Computed values

| compound | case | theory | remark | thermochemical threshold at 0 K [eV] |
|---|---|---|---|---|
| dissociative electron ionisation of an isolated TaHCl4 molecule into TaHCl3⁺, atomic chlorine and 2 outgoing electrons | - | r2SCAN-D4//ωB97X-D3(BJ) | not checked against measurements | 11.39 |
| gas-phase dissociative ionization e⁻ + Ru(EtCp)Et → Ru(EtCp) + C2H5⁺ + 2 e⁻ | - | r2SCAN-D4//ωB97X-D3(BJ) | not checked against measurements | 11.40 |
| the gas-phase dissociative electron attachment e⁻ + ZrCl3(NMe2) → ZrCl2(NMe2)⁻ + Cl | - | r2SCAN-D4//ωB97X-D3(BJ) | not checked against measurements | 4.40 |
| gas-phase ion-pair formation e⁻ + Ru(MeCp)H → Ru(MeCp)⁺ + H⁻ + e⁻ | - | B2GP-PLYP-D3(BJ)//ωB97X-D3(BJ) | not checked against measurements | 8.12 |
| the gas-phase dissociative electron attachment e⁻ + TiCl2Br2 → TiCl2Br⁻ + Br | - | ωB97M-V//ωB97X-D3(BJ) | not checked against measurements; unsure, as CCSD(T) disagrees | 0.56 |
| loss of H⁻ from C2H5I on gas-phase electron attachment to leave neutral CH3CHI | parent molecule: iodoethane | ωB97M-V//ωB97X-D3(BJ) | not checked against measurements | 3.41 |
| loss of Cl⁻ from LaCl3 on gas-phase electron attachment to leave neutral LaCl2 | - | CCSD(T)//ωB97X-D3(BJ) | not checked against measurements | 1.75 |
| the gas-phase dissociative ionization e⁻ + Ni(CO)3(PH3) → Ni(CO)3 + PH3⁺ + 2 e⁻ | - | r2SCAN-D4//ωB97X-D3(BJ) | not checked against measurements | 10.80 |
| the gas-phase dissociative ionization e⁻ + SnCl2I2 → SnCl2I + I⁺ + 2 e⁻ | - | PBE0-D3(BJ)//ωB97X-D3(BJ) | not checked against measurements | 12.71 |
| gas-phase ion-pair formation e⁻ + Si2H5(NiPr2) → SiH3SiH2N(CH(CH3)2)CHCH3⁺ + CH3⁻ + e⁻ | parent molecule: (diisopropylamino)disilane | B2GP-PLYP-D3(BJ)//ωB97X-D3(BJ) | not checked against measurements | 8.35 |
| gas-phase dissociative electron attachment e⁻ + ZrCl(NMe2) → Zr(NMe2) + Cl⁻ | - | PBE0-D3(BJ)//ωB97X-D3(BJ) | not checked against measurements; a ground state's spin is unsure | 1.89 |
| gas-phase dissociative ionization e⁻ + MoCp(NH2)2 → Mo(NH2)2 + Cp⁺ + 2 e⁻ | - | PBE0-D3(BJ)//ωB97X-D3(BJ) | not checked against measurements; a ground state's spin is unsure | 11.58 |
| EI fragmentation Mo(CO)(PH3) + e⁻ → [PH3]⁺ + Mo(CO) + 2e⁻ (gas phase) | - | ωB97M-V//ωB97X-D3(BJ) | not checked against measurements; a ground state's spin is unsure; the neutral has a lower form | 10.87 |
| gas-phase dissociative electron attachment e⁻ + Ga(allyl)Me2 → GaMe2⁻ + allyl | - | B2GP-PLYP-D3(BJ)//ωB97X-D3(BJ) | not checked against measurements | 1.66 |
| gas-phase ion-pair formation e⁻ + ZnCl(acac) → ZnCl⁻ + acac⁺ (rearranged) + e⁻ | acac: acetylacetonato | B2GP-PLYP-D3(BJ)//ωB97X-D3(BJ) | not checked against measurements | 10.47 |
| dissociative electron ionisation of an isolated SiCl2Br molecule into SiClBr⁺, atomic chlorine and 2 outgoing electrons | - | PBE0-D3(BJ)//ωB97X-D3(BJ) | not checked against measurements | 12.27 |